Calculated properties

Within PBE+D3(BJ), S₂Se₂SnV (space group P3m1) (-1.5% uniaxial strain along [1-100]) is found to have a V/N of 21.0 Å³ per atom.
Within MACE-MPA-0 (machine-learned potential), In3Ga2AlSb6 (space group P3m1) (P3m1 order with 12% unlike pairs) is found to have a total energy with respect to the P3m1 configuration with 0% unlike-atom pairs of -0.590 meV per atom.